Calculated properties

Within HSE06 on r²SCAN geometries, an O atom (bonded to 1 In and 3 Zn; 3.13 Å from the defect) at an O vacancy holding one H (charge -1; as H on metal; the missing O was bonded to 2 In and 2 Zn; nearest metals Zn at 1.8 Å, Zn at 1.9 Å, In at 2.4 Å, In at 3.1 Å and Zn at 3.5 Å) in amorphous oxide with a metal composition of In:Ga:Zn = 2:1:3 (remark: such values missed their lab check; a learned potential made the glass; the structure isn't a minimum in HSE06; it may ionize in a larger cell; metals trap two of the electrons, and in HSE06 such forms are almost never as stable as charge +1) is found to have a ¹⁷O NMR quadrupolar coupling parameter C_Q of -2.02 MHz.
Within LAK on r²SCAN geometries, an O atom (bonded to 2 In and 1 Ga; 3.31 Å from the defect) at an O vacancy (charge +2; the missing O was bonded to 2 In and 1 Ga; nearest metals In at 2.0 Å, Ga at 2.1 Å, In at 2.7 Å, Zn at 3.1 Å and Ga at 3.1 Å) in amorphous In-Ga-Zn oxide (In:Ga:Zn = 4:1:1) (remark: such values missed their lab check; a learned potential made the glass) is found to have a ¹⁷O NMR quadrupolar coupling parameter C_Q of 5.60 MHz.